When a (11-20)-oriented In3GaAlSb5 surface (R3m) (9.0-Å-thick slab) is calculated with DFT (PBE), the VBM depth below vacuum is 4.63 eV.

When the (010) surface of HgZn3S4 (Cm) (5.9 Å film) is calculated with PBEsol+D3(BJ), the VBM depth below vacuum is 5.94 eV.

We ran HSE06@PBE on a sheet of GaS and found that its VBM depth below vacuum is 6.71 eV.

When a (100)-oriented Bi2O2S surface (I4/mmm) (3.8-Å-thick slab) is calculated with PBE+D3, the VBM depth below vacuum is 5.11 eV.

When the (11-20) surface of InGaBAs3 (P3m1) (3.9 Å film) is calculated with DFT (r2SCAN), the VBM depth below vacuum is 5.55 eV.

We ran DFT (PBEsol) on a (100)-oriented BaTeS2 surface (P-421m) (10.8-Å-thick slab) and found that its VBM depth below vacuum is 5.10 eV.

We ran vdW-DF-cx on a 2D form of Si2AsP (Cm) (layer count 1) (remark: doubtful) and found that its VBM depth below vacuum is 5.74 eV.

When the (010) surface of β-TaNO (P21/c) (7.6 Å film) is calculated with r2SCAN+D3(BJ)-ATM, the VBM depth below vacuum is 3.21 eV.

We ran hybrid DFT (HSE06) on the (110) surface of cubic K3Sb (Fm-3m) (17.4 Å film) and found that its VBM depth below vacuum is 2.96 eV. In experiments on K3Sb (phase not stated), the ionisation energy is 2.6 eV (film, effective photoemission threshold of photocathode).

When the (010) surface of M'-YTaO4 (P2/c) (5.5 Å film) is calculated with DFT (PBE), the VBM depth below vacuum is 7.63 eV.

When a sheet of BiSb3Se2S2Te2 is calculated with DFT (r2SCAN), the VBM depth below vacuum is 5.96 eV.

We ran AM05 on a (11-20)-oriented Ga4AlP2As3 surface (R3m) (7.8-Å-thick slab) and found that its VBM depth below vacuum is 5.10 eV.